When the Ruddlesden-Popper phase Sr₃Ti₂O₇ ((001) film clamped to the lattice of SrVO3, space group Ccce) is calculated with LDA (remark: not checked against measurements), the ΔE_strain relative to the unstrained structure is 113.4 meV per formula unit, the ⟨σ∥⟩ (tension positive) is -5.9 GPa and the biaxial misfit strain (+ tensile, − compressive) is -1.91 %.

We ran B3LYP-D4/C-PCM on the second transition state in the aqueous cleavage of the Si-Si bond of SiH(SiH3)2-SiH3 (a cluster model of silicon) by HF with H3O⁺ (3 further explicit waters, etchant at 1 mol/L, its parts already together, associative path; at this point: Si-Si breaks and H transfer) and found that its Si–Si distance to the leaving group is 3.265 Å and its imaginary frequency magnitude is 187 1/cm.

We ran DLPNO-CCSD(T)/CBS//B3LYP-D4 plus ωB97M-V/SMD solvation on the reaction NH₃ + Si(OH)(NHSiH₃)₃ → SiH₃(NH₂) + Si(OH)(NH₂)(NHSiH₃)₂ in aqueous solution (1 molar in pure water, molecules treated as undissociated, explicit solvent omitted) (remark: checked against only a few measurements) and found that its reaction free energy at 25 °C is 10.9 kJ mol⁻¹.

When HfI4 adsorbed on a full inhibitor layer of acetylacetone (enol) (bound by Hacac → C5H7O2* + ½ H2; 2.5 per nm²), less one molecule per cell, on clean (0001) facet of Ru (1.57 nm² periodic slab, gas held at 10 Pa) is calculated with transition-state theory on optB88-vdW//r2SCAN+rVV10 (remark: not checked against measurements; with estimated vibrations), the log10(θ) at adsorption-desorption equilibrium for the intact molecule, 250 °C, reactions ignored is 0.0.

When neutral hydrolysis of the B-F bond of [B(OH)₂F-F]⁻ in water (3 further explicit waters, in pure water, dissociative path) is calculated with r2SCAN-D4/SMD//B3LYP-D4 (remark: this method missed its lab check), the free energy of the pre-reaction complex with respect to the isolated reactants at 25 °C is 5.6 kJ mol⁻¹, the Gibbs energy of the first transition state relative to the separated reactants (B-F breaks, 25 °C) is 46.0 kJ/mol, the G_INT − ΣG(isolated reactants) at 25 °C for the bond-broken intermediate with the vacated site unoccupied is 14.9 kJ mol⁻¹, the Gibbs energy at 25 °C of the second transition state, where the boron–oxygen bond forms, referenced to infinitely separated reactants is 45.9 kJ mol⁻¹ and the ΔG(separated reactants → product complex) at 25 °C is 25.4 kJ mol⁻¹.

When the gas-phase dissociative electron attachment e⁻ + AsH2(SiMe3) → AsH2⁻ + SiMe3 is calculated with ωB97M-V//ωB97X-D3(BJ) (remark: not checked against measurements), the thermochemical onset at 0 K is 1.80 eV.

When an O atom (bonded to 3 In and 1 Zn; 2.65 Å from the defect) at an O vacancy (charge 0; the missing O was bonded to 2 In and 2 Zn; nearest metals Zn at 1.7 Å, In at 2.0 Å, Zn at 2.3 Å, In at 2.5 Å and In at 3.2 Å) in a-In–Ga–Zn–O with cation ratio In:Ga:Zn = 3:1:2 is calculated with r²SCAN (remark: such values missed their lab check; a learned potential made the glass; it may ionize in a larger cell), the NQCC C_Q for ¹⁷O is -2.58 MHz and the electric-field-gradient (EFG) asymmetry η is 0.21.

When interstitial oxygen complexed with interstitial oxygen in α-quartz silicon(IV) oxide (P3₂21) (charge -1, spin 1/2, about C1 symmetry, nucleus: O with 2 Si at 1.61 to 1.64 Å, 2.42 Å from the atom with the most spin) is calculated with HSE06, the ¹⁷O HFC principal value Aii (lowest in magnitude) is 2.70 MHz, the intermediate-magnitude principal value of the ¹⁷O hyperfine tensor is 2.81 MHz, the ¹⁷O A-tensor eigenvalue of largest magnitude is -9.55 MHz and the core-polarization contribution to the ¹⁷O isotropic hyperfine coupling constant is 2.91 MHz.